Calculated properties

Q: What does PBEsol give for TaWNb2P4 (Amm2)?
A: The formation energy is -0.95 eV/atom.

Q: What does PBE give for B12PbSn (#123) (at a pressure of 12 GPa)?
A: The theoretical smallest direct gap is 0.918 eV.